We ran ωB97M-V/SMD//B3LYP-D4 with no outer waters on [Zn(C<sub>6</sub>H<sub>4</sub>N<sub>3</sub>)(H<sub>2</sub>O)<sub>5</sub>]+ (solvent: water) (octahedral, singlet, ligand bound by 1 ring N; ligand, in any protonation state: benzotriazole) and found that its IAO charge on Zn is 1.56 e, its intrinsic atomic orbital charge on the benzotriazole ligand is -0.77 e, its average intrinsic atomic orbital (IAO) charge per coordinated water molecule is 0.04 e and its q<sub>IAO</sub>(most positive H) is 0.437 e.
We ran transition-state theory on optB88-vdW//r2SCAN+rVV10 (no better than guessing on published processes) on the initial uptake of bis(ethylcyclopentadienyl)ruthenium after the inhibitor hexamethyldisilazane (100 Pa; a full layer wherever it stays) on bare ruthenium(0001) versus amorphous SiO<sub>2</sub>, OH coverage 4.1 nm⁻² (precursor partial pressure 10 Pa) (remark: r2SCAN+rVV10 missed its lab check on sticking probabilities; first steps on ideal surfaces, not a film's selectivity; one patch of a glass that a learned potential made; the reference surface relaxed to a lower form; the slab has a lower form; this approach missed its lab check on selectivity; uptake on Ru(0001) is rough; uptake on SiO2 is rough) and found that its orders of magnitude by which uptake on Ru(0001) is faster than on SiO<sub>2</sub> at 150 °C is 40.9 and its orders of magnitude by which uptake on Ru(0001) is faster than on SiO<sub>2</sub> at 250 °C is 33.4.